[r2SCAN+rVV10] w-Al0.86Sc0.14N(0001) parallel-plate capacitor (MoSi2(110) plates, shorted, V = 0), 8 cation planes thick, ordered alloy with zigzag chains of the rarer cation, tetragonal MoSi2 strained to fit the film, abrupt single-domain model (remark: not checked against measurements): lower principal value of the electrode's lattice-mismatch strain when fitted to the film (positive if stretched) = 6.9 %, first principal strain ε1 of the electrode lattice-matched to the film (tension positive) = 7.5 %
[r2SCAN+rVV10] a shorted capacitor of wurtzite Zn0.67Mg0.33O (0001) between Al-ended CoAl(001) electrodes, 8 cation planes thick, ordered alloy with zigzag chains of the rarer cation, CsCl-type CoAl strained to fit the film, single domain (remark: not checked against measurements): lower principal value of the electrode's lattice-mismatch strain when fitted to the film (positive if stretched) = -0.5 %, first principal strain ε1 of the electrode lattice-matched to the film (tension positive) = 3.5 %